adsorbate-free wurtzite-type ZnO(10-10), surface Zn atom (bonded to 3 O, and to S of the adsorbate; 0.2 Å above the adsorbate-free surface's top heavy atom) beside reacted EtSH (split into C2H5S (on Zn) and H (on O)), adsorption density 0.75 nm⁻²
functional: HSE06 ΔSCF on r2SCAN+rVV10 geometries
remark: its lab check passed, but had no case like this; other products may be lower
zinc 2p3/2 core-electron binding energy shift (ΔCEBE) from the same level in the substrate: -0.16 eV